With DFT (PBEsol), we obtain for the anatase polymorph of TiO2 with 2 Mg and 4 Sb incorporated substitutionally at Ti sites for every 12 formula units (lowest-energy config. found, stress = 0, SG P-1, ideal anatase axes, a ≤ b, single domain, const. strain, T = 0 K) (remark: the same calculation in r2SCAN+rVV10 missed its lab check) an orientationally averaged static dielectric constant of 23.7, a static dielectric constant along a of 19.0, a static κ along the b axis of 35.9 and a static k value in the c direction of 16.3.